When conduction-band electrons in Al3Ir (No. 194) is calculated with HSE06+SOC, the Seebeck coefficient at 600 K (doping 1e+18 per cm³) is -7 μV/K, the Seebeck coefficient at 600 K (doping 1e+19 per cm³) is -7 μV/K, the Seebeck coefficient at 600 K (doping 1e+20 per cm³) is -7 μV/K and the Seebeck coefficient at 600 K (doping 1e+21 per cm³) is -6 μV/K.